Computed values

ordered MoSeTe0.75S0.25, ultrathin sheet
functional: GGA-PBEsol
remark: doubtful
work function φ: 4.99 eV

MoW2 (space group Fmmm, #69), (010) slab, 11.1-Å-thick slab
functional: DFT-LDA
work function φ: 4.63 eV